Calculated properties

Crystal, Space group, System, Functional, Remark, Result
monoclinic hafnium(IV) oxide, -, "Li interstitial complexed with an Al-on-Hf substitution, charge +1, spin 1/2, about C1 symmetry, nucleus: O with 1 Al at 1.90 Å, 1 Li at 2.08 Å and 2 Hf at 2.08 to 2.17 Å, 2.63 Å from the atom with the most spin", DFT-HSE06, -, ¹⁷O principal hyperfine coupling constant (smallest in magnitude) 0.12 MHz; intermediate-magnitude principal value of the ¹⁷O hyperfine tensor 0.24 MHz; largest-magnitude principal value of the ¹⁷O hyperfine tensor -7.50 MHz; A_iso^core(¹⁷O) 1.95 MHz
amorphous InGaZnO4 generated with a cooling rate of 3 K/ps, -, "O atom (bonded to 1 In and 2 Ga; 2.20 Å from the defect) at interstitial H (charge +1; as a hydroxyl; nearest metals Ga at 2.5 Å, In at 2.7 Å, Ga at 2.9 Å, In at 3.1 Å and Zn at 3.1 Å)", LAK on r2SCAN geometries, "such values missed their lab check; a learned potential made the glass; the sign means little, as η is near 1", ¹⁷O QCC (C_Q) -3.50 MHz
Al(C2H5)F2 on Al-terminated NiAl(100), -, -, detailed balance with unit sticking on rev-vdW-DF2, this method missed its lab check on binding energies, log10 of the rate constant for desorption in s⁻¹ at 200 °C -8.8; log10 of the rate constant for desorption in s⁻¹ at 300 °C -4.2; log10 of the rate constant for desorption in s⁻¹ at 400 °C -1.0
cassiterite (tin(IV) oxide), -, "Cd-on-Sn substitution, charge -1, spin 1/2, about C2h symmetry, nucleus: Cd with 6 O at 2.15 to 2.23 Å, part of the defect, 2.15 Å from the atom with the most spin", DFT-HSE06, the isotropic part lacks core polarization, smallest-magnitude principal value of the ¹¹¹Cd hyperfine tensor 306 MHz; second-largest-magnitude principal value of the ¹¹¹Cd hyperfine tensor 455 MHz; ¹¹¹Cd principal hyperfine coupling of largest magnitude 550 MHz
the reactant complex of the gas-phase protolysis Mo(CH3O)Cl4 + CH3OH → Mo(CH3O)2Cl3 + HCl, -, doublet, PBE0-D3(BJ)//ωB97X-D3(BJ), not checked against measurements, H − H(separated reactants) at 298 K -75.9 kJ mol⁻¹
amorphous In-Ga-Zn oxide (In:Ga:Zn = 1:1:4), -, "O atom (neighbours Ga at 1.87 Å (which has 4 O), Zn at 2.00 Å (4 O), Zn at 2.07 Å (4 O), Zn at 2.15 Å (4 O); 3.15 Å from the defect) at an O vacancy (charge +2; the missing O was bonded to 1 In, 1 Ga and 2 Zn; nearest metals Zn at 2.6 Å, In at 2.6 Å, Ga at 2.7 Å, Zn at 2.8 Å and Ga at 3.2 Å)", HSE06 on r2SCAN geometries, such values missed their lab check; a learned potential made the glass, ¹⁷O QCC (C_Q) -2.77 MHz; quadrupole asymmetry parameter η 0.42
"thermal ALD of Al3Ti on Al-terminated Al3Ti(110) from Ti(CH3CH(CH3)O)4, then AlH3(N(CH3)3)", -, "doses: 10 Pa for 2 s then 100 Pa for 10 s, with 5 s purges", a mean-field microkinetic model on r2SCAN+rVV10//rev-vdW-DF2 (worse than guessing on published processes), "this model missed its lab check; the model has no sink for the precursor's carbon, so any that stays limits growth; saturation is unsure, as dense layers rebuild the surface; the cycles deposit an excess of the co-reactant's metal, with solid Al2O3 favoured; the co-reactant alone keeps depositing its own metal", net Al loading per cycle at T = 200 °C 2.1e+06 atoms/nm²
SiH4 adsorbed on Si-terminated TaSi2(10-12) precovered with 7.9 CH3O per nm², -, 1.53 nm² cell, rev-vdW-DF2, the surface itself rearranges; the layer rearranges into a lower form than its reference; an adsorbed state may be short-lived; it may split as it lands; the layer has a lower arrangement that the search missed; the search may have missed a lower arrangement of the layer; may include a further rebuilding of the surface, net Bader charge of the adsorbate 0.01 e; Δφ on adsorption 0.07 eV; highest harmonic vibrational frequency of the adsorbate 2188 cm^-1
hafnium zirconate, "Pc, monoclinic", "Ti-on-Hf substitution complexed with a N-on-O substitution, polar orthorhombic phase, Hf and Zr in alternate (001) planes, charge 0, spin 1/2, on the O site with 2 Hf and 1 Zr at a mean 2.11 Å, about C1 symmetry, nucleus: Ti with 1 N at 1.94 Å and 6 O at 2.02 to 2.32 Å, part of the defect, 1.94 Å from the atom with the most spin", DFT-HSE06, transition-metal guests' couplings missed their lab check; this charge is never the stable one, "⁴⁷Ti Fermi contact term a_iso 4.56 MHz; axial component of the ⁴⁷Ti hyperfine tensor, (A∥ − a_iso)/2 -0.37 MHz"
unfunctionalized (10-10) face of ZnO in the wurtzite structure, -, "Cl atom (in BCl2; bonded to B) of reacted BCl3 (split into BCl2 (on O and Zn) and Cl (on Zn)), adsorbed at an areal density of 0.75/nm²", PBEsol ΔSCF on r2SCAN+rVV10 geometries, "its lab check passed, but had no case like this; other products may be lower", "Cl 2p3/2 binding energy (referenced to the vacuum level of the adsorbate-free surface, calibrated to one measured line) 205.55 eV"
the reactant complex of the gas-phase abstraction RuH2(PF3)4 + CH3 → RuH(PF3)4 + CH4, -, doublet, PW6B95-D3(BJ)//ωB97X-D3(BJ), not checked against measurements, H − H(separated reactants) at 298 K -4.9 kJ mol⁻¹
bare Mo(110), -, "band of the antisymmetric stretch of H bonded to Mo and Si (mixed with the symmetric stretch of H bonded to Mo and Si; one mode per cell) at the reacting site before the step SiH2* → SiH* + H* (earlier: SiH4 dissociates at its bond to H, then the fragment gives H to the face), 1.1 nm² cell", DFT-PBEsol, such values missed their lab check in r2SCAN+rVV10, band position (harmonic approximation) 991 cm^-1